Simulation summary

Task: estimate the PET-OMat-S (machine-learned potential) result for kesterite-type ZnCu2GeSe4.
Answer: lowest q = 0 optical phonon frequency ν_opt (minus sign if imaginary) 60.31 cm-1

Q: What does PBEsol give for Tl2NiH4 in I4/mmm?
A: The lowest q = 0 optical phonon frequency ν_opt (minus sign if imaginary) is -92.01 cm-1.

Task: estimate the PBEsol result for rhombohedral In13C2 in R-3m.
Answer: lowest q = 0 optical phonon frequency ν_opt (minus sign if imaginary) 16.83 cm-1

Q: What does PET-OMat-S (machine-learned potential) give for orthorhombic Mg2Pd2Ga in Immm?
A: The lowest q = 0 optical phonon frequency ν_opt (minus sign if imaginary) is 50.67 cm-1.

Task: estimate the PET-OMAD-S (machine-learned potential) result for Ir4Al5Ge in Cmmm.
Answer: lowest q = 0 optical phonon frequency ν_opt (minus sign if imaginary) -36.03 cm-1

Task: estimate the MACE-MPA-0 (machine-learned potential) result for Ti4MoN5 in I4/mmm.
Answer: lowest q = 0 optical phonon frequency ν_opt (minus sign if imaginary) 80.98 cm-1

Q: What does HSE06 give for tetragonal Ta5Cr4Mo in P4/mmm?
A: The lowest q = 0 optical phonon frequency ν_opt (minus sign if imaginary) is -35.32 cm-1.

Q: What does PBEsol give for Li4Co3IrTe8 in R-3m?
A: The lowest q = 0 optical phonon frequency ν_opt (minus sign if imaginary) is -95.95 cm-1.

Task: estimate the PBEsol result for hexagonal Mg3Zn4Si2 in P-62m.
Answer: lowest q = 0 optical phonon frequency ν_opt (minus sign if imaginary) 98.72 cm-1

Task: estimate the SevenNet-l3i5+D3(BJ) (machine-learned potential) result for triclinic C16H15 in P-1.
Answer: lowest q = 0 optical phonon frequency ν_opt (minus sign if imaginary) 12.28 cm-1

Q: What does MACE-MPA-0 (machine-learned potential) give for rhombohedral MgHg4S3Se2 in R3m?
A: The lowest q = 0 optical phonon frequency ν_opt (minus sign if imaginary) is 18.08 cm-1.

Task: estimate the HSE12 result for tetragonal CaAgPb2 in P4/nmm.
Answer: lowest q = 0 optical phonon frequency ν_opt (minus sign if imaginary) 13.37 cm-1

Task: estimate the r²SCAN+D3(BJ) result for monoclinic C2H6N4Se2 in P21/c (P = 1.5 GPa).
Answer: lowest q = 0 optical phonon frequency ν_opt (minus sign if imaginary) 58.05 cm-1

Task: estimate the rigid-ion Morse (force field) result for SrAl2ZrO6 in P4/mmm.
Answer: lowest q = 0 optical phonon frequency ν_opt (minus sign if imaginary) -139.5 cm-1

Q: What does PBEsol give for cubic Rb3AsS4 in I-43m?
A: The lowest q = 0 optical phonon frequency ν_opt (minus sign if imaginary) is 45.02 cm-1, the average ε_∞ is 3.791, the polarization-averaged long-wavelength refractive index is 1.947 and the extraordinary minus ordinary refractive index is 0.000.

Task: estimate the HSE06 result for cubic PtRh3Al4 in Im-3m.
Answer: lowest q = 0 optical phonon frequency ν_opt (minus sign if imaginary) 109.3 cm-1

Task: estimate the SevenNet-0 (machine-learned potential) result for hexagonal ZrFeSb in P63mc.
Answer: lowest q = 0 optical phonon frequency ν_opt (minus sign if imaginary) 93.81 cm-1

Task: estimate the HSE03 result for tetragonal Au5Cu3 in I4mm.
Answer: lowest q = 0 optical phonon frequency ν_opt (minus sign if imaginary) 54.85 cm-1

Q: What does MACE-MPA-0 (machine-learned potential) give for tetragonal Pb2HfNbO6 in P4/mmm?
A: The lowest q = 0 optical phonon frequency ν_opt (minus sign if imaginary) is -84.53 cm-1.

Task: estimate the PET-OMat-S (machine-learned potential) result for RuWPtAl in F-43m.
Answer: lowest q = 0 optical phonon frequency ν_opt (minus sign if imaginary) 132.8 cm-1

Task: estimate the PET-OMat-S (machine-learned potential) result for Pt5CoAl4 in P4/mmm.
Answer: lowest q = 0 optical phonon frequency ν_opt (minus sign if imaginary) 37.60 cm-1

Task: estimate the PBEsol result for monoclinic CsKLiSb in P21/m.
Answer: lowest q = 0 optical phonon frequency ν_opt (minus sign if imaginary) 40.70 cm-1

Q: What does r²SCAN give for cubic Ca2ZnGe in Fm-3m?
A: The lowest q = 0 optical phonon frequency ν_opt (minus sign if imaginary) is 94.43 cm-1.

Q: What does MACE-MPA-0 (machine-learned potential) give for tetragonal Pb2ZnMoO6 in I4/m?
A: The lowest q = 0 optical phonon frequency ν_opt (minus sign if imaginary) is -71.98 cm-1.

Q: What does rVV10 give for monoclinic C7H4NiO2S7 in C2/c (P = 4 GPa)?
A: The lowest q = 0 optical phonon frequency ν_opt (minus sign if imaginary) is 50.14 cm-1.

Task: estimate the r²SCAN result for LaGaO in P4/nmm.
Answer: lowest q = 0 optical phonon frequency ν_opt (minus sign if imaginary) -43.73 cm-1

Task: estimate the MACE-MPA-0 (machine-learned potential) result for orthorhombic V3InN in Cmcm.
Answer: lowest q = 0 optical phonon frequency ν_opt (minus sign if imaginary) 72.00 cm-1

Task: estimate the PET-OMAD-S (machine-learned potential) result for monoclinic CaScAuSe3 in P21/m.
Answer: lowest q = 0 optical phonon frequency ν_opt (minus sign if imaginary) 35.09 cm-1

Q: What does PBEsol give for tetragonal La2Pt5Si2 in P4/mmm?
A: The lowest q = 0 optical phonon frequency ν_opt (minus sign if imaginary) is 63.10 cm-1.

Task: estimate the MACE-MPA-0 (machine-learned potential) result for orthorhombic Hf3ZrAs4O2 in Amm2.
Answer: lowest q = 0 optical phonon frequency ν_opt (minus sign if imaginary) 22.42 cm-1

Task: estimate the PBEsol result for monoclinic Pb2LaBiO6 in C2/m.
Answer: lowest q = 0 optical phonon frequency ν_opt (minus sign if imaginary) -35.79 cm-1

Task: estimate the PBEsol result for K2Te5 in C2/m.
Answer: lowest q = 0 optical phonon frequency ν_opt (minus sign if imaginary) 42.13 cm-1